Simulation summary

Within PBE0-D4//rev-vdW-DF2, Sn(NO3)4(s) (molecular crystal, space group P21/c, 4 formula units per primitive cell) (remark: the same calculation in rev-vdW-DF2 missed its lab check on differences between like compounds) is found to have a static energy of sublimation ΔE_sub, phonons and molecular vibrations excluded of 78.1 kJ/mol, a ΔH_subl at T = 298 K of 72.8 kJ/mol and a D4 term of the sublimation energy excluding zero-point and thermal effects of 81.3 kJ/mol.
Within RPBE//rev-vdW-DF2, HCN on Al/Ir-terminated IrAl(110) (remark: the same calculation in rev-vdW-DF2 missed its lab check on binding energies) is found to have a G_ads (harmonic), 10 Pa, 200 °C of 0.73 eV, a G_ads (harmonic), 10 Pa, 300 °C of 0.98 eV and a G_ads (harmonic), 10 Pa, 400 °C of 1.23 eV.
Within rev-vdW-DF2//r2SCAN+rVV10, the reaction PH3(g) → PH2* + H* (dissociative adsorption; PH2 goes to the Si atom and H to the As atom) at the two atoms of one dimer (bare Si and bare As) on clean Si(001) 2×1 (2.36 nm² cell) (remark: not checked against measurements) is found to have an E(product) − E(separated reactants) of -1.00 eV.
Within PBE0-D3(BJ)//ωB97X-D3(BJ), the gas-phase dissociation InH2(OiPr) → InH(OiPr) + H (remark: not checked against measurements) is found to have a BDE(0 K) of 2.78 eV.
Within ωB97M-V/SMD//B3LYP-D4, the wet-etch step in which aqueous OH⁻ breaks the W-O bond of the WO3 cluster model WO2(OH)-OWO2OH (6 further explicit waters, etchant at 1 mol/L, hydrolysis) (remark: this method missed its lab check; the metal has fewer neighbors than in many solids, so may react far more easily than its film; the metal may hold too few waters; ωB97M-V's barriers on metals are below measured ones; forms with a further bridge, which can be much lower, were left out) is found to have a free energy of activation ΔG_act (25 °C, max. rise from reactants or any prior minimum) of 16.2 kJ/mol and a log10 of the reaction rate per bond in 1/s from the Eyring equation at 25 °C with 1 M etchant of 9.9.
Within optB88-vdW//rev-vdW-DF2, the conversion of SiH2N(C(CH3)(NCH(CH3)2))(CH(CH3)2) adsorbed on Co(0001) into surface-bound SiHN(C(CH3)(NCH(CH3)2))(CH(CH3)2) and one hydrogen adatom (remark: the same calculation in rev-vdW-DF2 missed its lab check; the barrier may be far too high, as the path may not begin at the reactant's lowest pose) is found to have an activation energy (E_a) relative to the adsorbed reactant state of 0.77 eV.
Cl on Al's site in Al5Mo (R-3c) (the 12c Al site) was studied in r2SCAN (remark: not checked against measurements), where its formation energy relative to the most stable Cl site in the extreme Al-rich limit, where a native defect has zero formation energy equals 1.25 eV, its formation energy relative to the most stable Cl site in the extreme Mo-rich limit, where a native defect has zero formation energy equals 0.20 eV and its formation energy relative to the most stable Cl site, at the midpoint of the chemical potential range equals 0.20 eV.
the gas-phase reaction MoFCl4 → MoCl4 + F was studied in CCSD(T)//PBE0-D3(BJ), where its bond dissociation energy at 298 K (as an enthalpy) equals 315.7 kJ/mol.
N on O's site in amorphous Ga-Zn oxide (Ga:Zn = 1:2) (at an O site originally bonded to Zn at 1.95 Å, Zn at 1.97 Å, Zn at 2.00 Å, Zn at 2.02 Å) was studied in DD-PBE0 (remark: a learned potential made the glass; not checked against measurements, and a related check on crystals missed; one site in one model), where its reaction energy E_r for occupying the vacant O site from ½N2 (charge state going from 0 to -1, electron chemical potential at the CBM, negative if downhill) equals -0.60 eV and its reaction energy E_r for occupying the vacant O site from ½N2 (charge state going from +2 to -1, electron chemical potential at the CBM, negative if downhill) equals -2.05 eV.
An In atom (bonded to 5 O; 3.65 Å from the defect) at interstitial H (charge +1; as a hydroxyl; nearest metals Zn at 2.7 Å, In at 2.7 Å, In at 2.9 Å, Zn at 3.0 Å and In at 3.2 Å) in amorphous In-Zn oxide (In:Zn = 2:1) was studied in r2SCAN (remark: such values missed their lab check, which had only other elements; a learned potential made the glass), where its quadrupole coupling constant C_Q of ¹¹⁵In equals 207 MHz and its EFG asymmetry parameter η equals 0.57.
Within r2SCAN-D4/SMD//B3LYP-D4, neutral aqueous hydrolysis of Al(OH)F(H2O)–OAl(OH)2(H2O) (a cluster mimicking Al2O3) at the Al–O bond (3 further explicit waters, in pure water, hydrolysis) (remark: this method missed its lab check; includes the metal's uptake of water; the metal may hold too few waters; forms with a further bridge, which can be much lower, were left out) is found to have a G_rel of the reactant complex (RC) at 25 °C, with the infinitely separated reactants set to zero of -25.1 kJ/mol, a Gibbs energy of the transition state relative to the separated reactants (Al-O breaks and H transfer, 25 °C) of 10.4 kJ/mol and a product-complex free energy at 25 °C, referenced to the free reactants of -12.3 kJ/mol.
Ta(NMe2)5 adsorbed on hydroxylated monoclinic HfO2(-111), with 2.3 terminal OH and 2.3 bridging OH per nm² (coverage 0.76 per nm², reacted: TaC10H31N5 (with H from the surface, on Hf and O)) was studied in HSE06-D3//r2SCAN+rVV10 (remark: not checked against measurements; other products may be lower), where its adsorption energy of the reacted state relative to the gas-phase molecule (negative if exothermic) equals -2.50 eV.
the gas-phase reaction ZnMe(OH) → Zn(OH) + Me was studied in PBE0-D3(BJ), where its length of the Zn-C bond to the dissociating ligand before dissociation equals 1.905 Å, its total WMBO to the leaving ligand equals 0.67, its k_rel (relaxed force constant) of the bond undergoing dissociation equals 245 N/m, its net charge on the dissociating ligand in the undissociated reactant from Bader analysis equals -0.34 e and its electronic dissociation energy to frozen fragments equals 356 kJ/mol.
Within rev-vdW-DF2, the BH2F/Mo(111) adsorption system is found to have a ZPE change on adsorption of 0 eV, an adsorbate net charge from Bader charge analysis of -0.91 e, a ΔΦ_ads at an area of 1.2 nm² per adsorbate of 0.11 eV and an upper end of the adsorbate's harmonic vibrational spectrum of 1778 cm^-1.
Within r2SCAN+rVV10, Pd single atom on free-standing graphene with a V_C defect whose 3 nearest-neighbour atoms are substituted by N (where it lands) is found to have a Bader charge of Pd of 0.54 e, a Hirshfeld atomic spin moment, Pd of 0.66 μ_B, a total spin magnetic moment of 1 μ_B and a minimum Pd–N distance of 2.09 Å.
A vacancy of Si in HfSiO4 (I41/amd) (charge -2, spin 1, about C2 symmetry, nucleus: Hf with 8 O at 2.05 to 2.27 Å, 2.05 Å from the atom with the most spin, mean of 2 alike) was studied in HSE06 (remark: this charge is never the stable one; the isotropic part lacks core polarization), where its isotropic component of the ¹⁷⁷Hf hyperfine tensor equals -4.22 MHz and its dipolar ¹⁷⁷Hf hyperfine coupling constant T (A∥ = a_iso + 2T) equals 1.35 MHz.